Computed values

formula & space group & case & theory & result \\
\hline
(11$\bar{2}$1) hexagonal NdNiIn surface & P$\bar{6}$2m & - & learned potential, on a structure that it relaxed and DFT didn't & MLIP adsorption energy E$_{ads}$ of H at the MLIP-relaxed geometry -0.74 eV; MLIP adsorption energy E$_{ads}$ of N at the MLIP-relaxed geometry -1.33 eV; adsorption energy of H relative to that of N from a machine-learned potential (structures relaxed with the same potential) 0.60 eV \\
CeFeCoGe2 & I-4m2 & (001) surface & learned potential, on a structure that it relaxed and DFT didn't & MLIP adsorption energy E$_{ads}$ of H at the MLIP-relaxed geometry -0.16 eV; MLIP adsorption energy E$_{ads}$ of N at the MLIP-relaxed geometry -0.54 eV; adsorption energy of H relative to that of N from a machine-learned potential (structures relaxed with the same potential) 0.38 eV \\
Ni2In3 & P-3m1 & (0001) surface & PET-MAD, on a structure that it relaxed and DFT didn't & MLIP adsorption energy E$_{ads}$ of H at the MLIP-relaxed geometry -0.36 eV; MLIP adsorption energy of CO (MLIP-relaxed structure) -1.39 eV; MLP-predicted E$_{ad}$ of H minus that of CO on the MLP-relaxed structure 1.03 eV \\
(001) tetragonal TbCuSb$_{2}$ surface & P4/nmm & - & learned potential, on a structure that it relaxed and DFT didn't & MLIP adsorption energy E$_{ads}$ of H at the MLIP-relaxed geometry 0.13 eV; MLIP adsorption energy of CH$_{3}$ (MLIP-relaxed structure) 0.47 eV; MLP-predicted E$_{ad}$ of H minus that of CH$_{3}$ on the MLP-relaxed structure -0.34 eV \\
PaAu2Al & Fm-3m & (110) surface & PET-MAD, on a structure that it relaxed and DFT didn't & MLIP adsorption energy E$_{ads}$ of H at the MLIP-relaxed geometry -0.49 eV \\
(010) orthorhombic Ba$_{5}$Pd$_{4}$As$_{4}$ surface & Immm & - & PET-MAD, on a structure that it relaxed and DFT didn't & MLIP adsorption energy E$_{ads}$ of H at the MLIP-relaxed geometry 0.29 eV; MLIP adsorption energy E$_{ads}$ of N at the MLIP-relaxed geometry 0.67 eV; MLIP adsorption energy E$_{ads}$ of O at the MLIP-relaxed geometry -0.28 eV \\
SnNi4Sm (010) surface & No. 65 & - & PET-MAD, on a structure that it relaxed and DFT didn't & MLIP adsorption energy E$_{ads}$ of H at the MLIP-relaxed geometry -0.75 eV; MLIP adsorption energy E$_{ads}$ of C at the MLIP-relaxed geometry 0.75 eV; MLIP adsorption energy E$_{ads}$ of O at the MLIP-relaxed geometry -1.37 eV \\
(10$\bar{1}$2) hexagonal LaNiP surface & P6$_{3}$/mmc & - & learned potential, on a structure that it relaxed and DFT didn't & MLIP adsorption energy E$_{ads}$ of H at the MLIP-relaxed geometry -0.90 eV; MLIP adsorption energy of CH$_{3}$ (MLIP-relaxed structure) -0.19 eV \\
(10$\bar{1}$1) rhombohedral Ir$_{3}$Te$_{2}$Se$_{6}$ surface & R$\bar{3}$ & - & learned potential, on a structure that it relaxed and DFT didn't & MLIP adsorption energy E$_{ads}$ of H at the MLIP-relaxed geometry -0.95 eV; MLIP adsorption energy E$_{ads}$ of S at the MLIP-relaxed geometry -0.12 eV; adsorption energy of H relative to that of S from a machine-learned potential (structures relaxed with the same potential) -0.82 eV \\
NdRhIn2 & Cmcm & (010) surface & learned potential, on a structure that it relaxed and DFT didn't & MLIP adsorption energy E$_{ads}$ of H at the MLIP-relaxed geometry -0.22 eV; MLIP adsorption energy of CH$_{3}$ (MLIP-relaxed structure) 0.57 eV; MLP-predicted E$_{ad}$ of H minus that of CH$_{3}$ on the MLP-relaxed structure -0.79 eV \\
(001) tetragonal NdSmNi$_{4}$Si$_{4}$ surface & P4/mmm & - & learned potential, on a structure that it relaxed and DFT didn't & MLIP adsorption energy E$_{ads}$ of H at the MLIP-relaxed geometry -0.22 eV; MLIP adsorption energy E$_{ads}$ of N at the MLIP-relaxed geometry -1.43 eV; adsorption energy of H relative to that of N from a machine-learned potential (structures relaxed with the same potential) 1.21 eV \\
NdRhSb & Pnma & (101) surface & learned potential, on a structure that it relaxed and DFT didn't & MLIP adsorption energy E$_{ads}$ of H at the MLIP-relaxed geometry -0.52 eV; MLIP adsorption energy of CH$_{3}$ (MLIP-relaxed structure) 0.32 eV; MLP-predicted E$_{ad}$ of H minus that of CH$_{3}$ on the MLP-relaxed structure -0.84 eV \\
(111) half-Heusler MgPtSb surface & F$\bar{4}$3m & - & PET-MAD, on a structure that it relaxed and DFT didn't & MLIP adsorption energy E$_{ads}$ of H at the MLIP-relaxed geometry -0.44 eV; MLIP adsorption energy of CO (MLIP-relaxed structure) -1.27 eV; MLP-predicted E$_{ad}$ of H minus that of CO on the MLP-relaxed structure 0.83 eV \\
(100) Cu$_{2}$MnAl Heusler alloy surface & - & - & learned potential, on a structure that it relaxed and DFT didn't & MLIP adsorption energy E$_{ads}$ of H at the MLIP-relaxed geometry -0.35 eV; MLIP adsorption energy of CH$_{3}$ (MLIP-relaxed structure) 0.32 eV; MLP-predicted E$_{ad}$ of H minus that of CH$_{3}$ on the MLP-relaxed structure -0.68 eV \\
(11$\bar{2}$1) hexagonal TmCuIn surface & P$\bar{6}$2m & - & learned potential, on a structure that it relaxed and DFT didn't & MLIP adsorption energy E$_{ads}$ of H at the MLIP-relaxed geometry -0.81 eV; MLIP adsorption energy E$_{ads}$ of N at the MLIP-relaxed geometry -1.79 eV; adsorption energy of H relative to that of N from a machine-learned potential (structures relaxed with the same potential) 0.97 eV \\
(10$\bar{1}$0) hexagonal PrPt$_{5}$ surface & P6/mmm & - & learned potential, on a structure that it relaxed and DFT didn't & MLIP adsorption energy E$_{ads}$ of H at the MLIP-relaxed geometry -0.95 eV; MLIP adsorption energy of CH$_{3}$ (MLIP-relaxed structure) -0.19 eV; MLP-predicted E$_{ad}$ of H minus that of CH$_{3}$ on the MLP-relaxed structure -0.76 eV \\
(10$\bar{1}$2) hexagonal YCuSn surface & P6$_{3}$mc & - & learned potential, on a structure that it relaxed and DFT didn't & MLIP adsorption energy E$_{ads}$ of H at the MLIP-relaxed geometry -1.00 eV; MLIP adsorption energy E$_{ads}$ of C at the MLIP-relaxed geometry 2.19 eV; MLIP adsorption energy of CH$_{3}$ (MLIP-relaxed structure) -0.22 eV \\
breithauptite (NiSb) & P6$_{3}$/mmc & (10$\bar{1}$0)-oriented surface & PET-MAD, on a structure that it relaxed and DFT didn't & MLIP adsorption energy E$_{ads}$ of H at the MLIP-relaxed geometry -0.35 eV; MLIP adsorption energy of CH$_{3}$ (MLIP-relaxed structure) 0.50 eV; MLP-predicted E$_{ad}$ of H minus that of CH$_{3}$ on the MLP-relaxed structure -0.85 eV \\
(001) monoclinic Ni$_{2}$ZnGe surface & P2$_{1}$ & - & PET-MAD, on a structure that it relaxed and DFT didn't & MLIP adsorption energy E$_{ads}$ of H at the MLIP-relaxed geometry -0.56 eV; MLIP adsorption energy of CH$_{3}$ (MLIP-relaxed structure) 0.42 eV; MLP-predicted E$_{ad}$ of H minus that of CH$_{3}$ on the MLP-relaxed structure -0.99 eV \\
(001) tetragonal YFeCoSi$_{2}$ surface & I$\bar{4}$m2 & - & learned potential, on a structure that it relaxed and DFT didn't & MLIP adsorption energy E$_{ads}$ of H at the MLIP-relaxed geometry -0.30 eV; MLIP adsorption energy E$_{ads}$ of N at the MLIP-relaxed geometry -1.33 eV; adsorption energy of H relative to that of N from a machine-learned potential (structures relaxed with the same potential) 1.04 eV \\
TiTeS & P3m1 & (0001) surface & learned potential, on a structure that it relaxed and DFT didn't & MLIP adsorption energy E$_{ads}$ of H at the MLIP-relaxed geometry 0.52 eV; MLIP adsorption energy E$_{ads}$ of S at the MLIP-relaxed geometry 1.25 eV; adsorption energy of H relative to that of S from a machine-learned potential (structures relaxed with the same potential) -0.73 eV \\
(0001) trigonal PdHg$_{2}$ surface & P$\bar{3}$m1 & - & PET-MAD, on a structure that it relaxed and DFT didn't & MLIP adsorption energy E$_{ads}$ of H at the MLIP-relaxed geometry 0.10 eV \\
(11$\bar{2}$1) hexagonal PdAgGe surface & P$\bar{6}$2m & - & PET-MAD, on a structure that it relaxed and DFT didn't & MLIP adsorption energy E$_{ads}$ of H at the MLIP-relaxed geometry -0.18 eV; MLIP adsorption energy E$_{ads}$ of S at the MLIP-relaxed geometry -0.75 eV; adsorption energy of H relative to that of S from a machine-learned potential (structures relaxed with the same potential) 0.58 eV \\
(001) tetragonal HfGeAs surface & P4/nmm & - & learned potential, on a structure that it relaxed and DFT didn't & MLIP adsorption energy E$_{ads}$ of H at the MLIP-relaxed geometry -0.30 eV; MLIP adsorption energy of OH (MLIP-relaxed structure) 0.25 eV; MLP-predicted E$_{ad}$ of H minus that of OH on the MLP-relaxed structure -0.55 eV \\
(100) monoclinic MoIrPd surface & P2/m & - & PET-MAD, on a structure that it relaxed and DFT didn't & MLIP adsorption energy E$_{ads}$ of H at the MLIP-relaxed geometry -0.45 eV; MLIP adsorption energy of CO (MLIP-relaxed structure) -1.39 eV; MLP-predicted E$_{ad}$ of H minus that of CO on the MLP-relaxed structure 0.94 eV \\
(11$\bar{2}$0) hexagonal Ir$_{3}$In$_{3}$B surface & P$\bar{6}$2m & - & PET-MAD, on a structure that it relaxed and DFT didn't & MLIP adsorption energy E$_{ads}$ of H at the MLIP-relaxed geometry -0.64 eV; MLIP adsorption energy E$_{ads}$ of S at the MLIP-relaxed geometry -1.48 eV; adsorption energy of H relative to that of S from a machine-learned potential (structures relaxed with the same potential) 0.84 eV \\
(101) tetragonal NdNiSb$_{2}$ surface & P4/nmm & - & learned potential, on a structure that it relaxed and DFT didn't & MLIP adsorption energy E$_{ads}$ of H at the MLIP-relaxed geometry -0.60 eV; MLIP adsorption energy of CH$_{3}$ (MLIP-relaxed structure) 0.27 eV; MLP-predicted E$_{ad}$ of H minus that of CH$_{3}$ on the MLP-relaxed structure -0.87 eV \\
(11$\bar{2}$1) hexagonal LaAgPb surface & P$\bar{6}$2m & - & PET-MAD, on a structure that it relaxed and DFT didn't & MLIP adsorption energy E$_{ads}$ of H at the MLIP-relaxed geometry -0.74 eV; MLIP adsorption energy of OH (MLIP-relaxed structure) -2.31 eV; MLP-predicted E$_{ad}$ of H minus that of OH on the MLP-relaxed structure 1.57 eV \\
(011) orthorhombic IrIn$_{2}$ surface & Fddd & - & PET-MAD, on a structure that it relaxed and DFT didn't & MLIP adsorption energy E$_{ads}$ of H at the MLIP-relaxed geometry -0.93 eV; MLIP adsorption energy of CO (MLIP-relaxed structure) -2.39 eV; MLP-predicted E$_{ad}$ of H minus that of CO on the MLP-relaxed structure 1.46 eV \\
(111) tetragonal TiCoNi$_{2}$ surface & P4/mmm & - & learned potential, on a structure that it relaxed and DFT didn't & MLIP adsorption energy E$_{ads}$ of H at the MLIP-relaxed geometry -0.80 eV; MLIP adsorption energy E$_{ads}$ of N at the MLIP-relaxed geometry -0.48 eV; adsorption energy of H relative to that of N from a machine-learned potential (structures relaxed with the same potential) -0.32 eV \\
(210) orthorhombic NbNiGe surface & Pnma & - & PET-MAD, on a structure that it relaxed and DFT didn't & MLIP adsorption energy E$_{ads}$ of H at the MLIP-relaxed geometry -0.81 eV \\
(0001) rhombohedral Ti$_{4}$Ni$_{2}$P$_{5}$ surface & R$\bar{3}$m & - & learned potential, on a structure that it relaxed and DFT didn't & MLIP adsorption energy E$_{ads}$ of H at the MLIP-relaxed geometry 0.24 eV; MLIP adsorption energy of OH (MLIP-relaxed structure) 0.41 eV; MLP-predicted E$_{ad}$ of H minus that of OH on the MLP-relaxed structure -0.17 eV \\